First-principles data

Within DFT-r2SCAN, BaAgAsTe3 (space group P21/m) is found to have a formation energy of -0.7 eV per atom.